First-principles data

gallium scandium aluminum nitride (GaScAl₂N₄) (Pm, no. 6) by LAK (remark: doubtful: it includes the strain energy of another functional's geometry) => ΔE_mix vs. Pm GaAl₃N₄ and Pm GaSc₃N₄ 65.54 meV per atom